Computed values

DFT (PBEsol) run on CoNi2Si6 in Immm, (001) surface, 5.7 Å film finished: surface energy γ = 1.72 J m⁻²
DFT (PBEsol) run on L11 PtPd(11-20) slab, film thickness 8.2 Å finished: surface energy γ = 2.22 J m⁻²
DFT-LDA run on alpha-lead fluoride(001) slab in Pnma, orthorhombic, film thickness 7.6 Å (remark: doubtful: it includes the strain energy of another functional's geometry) finished: surface energy γ = 0.48 J m⁻²
DFT (PBE) run on InAlPAs in R3m, (11-20) surface, 6.2 Å film finished: surface energy γ = 0.61 J m⁻²
DFT (PBE) run on NiAs-type vanadium phosphide(10-10) slab, film thickness 10.9 Å finished: surface energy γ = 1.59 J m⁻²
rigid-ion Morse (force field) run on rutile-type zirconia(100) slab in P4_2/mnm, tetragonal, film thickness 9.8 Å finished: surface energy γ = 2.51 J m⁻² [lab value: ZrO2 (amorphous): mean surface energy 0.5 J/m² (surface in air, drop solution calorimetry)]
r2SCAN meta-GGA run on orthorhombic scandium(III) selenide (Sc2Se3) in Pnma, orthorhombic, (010)-oriented surface, film thickness 5.7 Å (remark: doubtful: it includes the strain energy of another functional's geometry) finished: surface energy γ = 0.62 J m⁻²
DFT (PBE) run on monoclinic RuNi(100) slab in C2/m, monoclinic, film thickness 4.2 Å (remark: doubtful: it includes the strain energy of another functional's geometry) finished: surface energy γ = 2.47 J m⁻²
DFT (PBE) run on trigonal SnGe2SeTe2(11-20) slab in P3m1, trigonal, film thickness 8.3 Å (remark: doubtful: it includes the strain energy of another functional's geometry) finished: surface energy γ = 0.19 J m⁻²
DFT-LDA run on beta-gallium oxide(100) slab, film thickness 17.7 Å finished: surface energy γ = 0.74 J m⁻²
DFT (PBEsol) run on AuCd-type MoIr(100) slab, film thickness 11.1 Å (remark: doubtful: it includes the strain energy of another functional's geometry) finished: surface energy γ = 2.94 J m⁻²
r2SCAN meta-GGA run on chalcopyrite silver gallium sulfide(110) slab in I-42d, tetragonal, film thickness 10.0 Å finished: surface energy γ = 0.46 J m⁻²
PET-OMat-S (machine-learned potential) run on monoclinic CoFe(010) slab in P2_1/m, monoclinic, film thickness 10.0 Å finished: surface energy γ = 2.34 J m⁻²
EAM (force field) run on orthorhombic FeCoNi(010) slab in Imm2, orthorhombic, film thickness 5.2 Å finished: surface energy γ = 1.84 J m⁻²
r2SCAN meta-GGA run on trigonal Ga3PAsSb(11-20) slab in P3m1, trigonal, film thickness 6.1 Å (remark: doubtful: it includes the strain energy of another functional's geometry) finished: surface energy γ = 0.66 J m⁻²
DFT (PBEsol) run on rhombohedral CdHgTe2(11-20) slab in R3m, rhombohedral, film thickness 9.2 Å finished: surface energy γ = 0.22 J m⁻²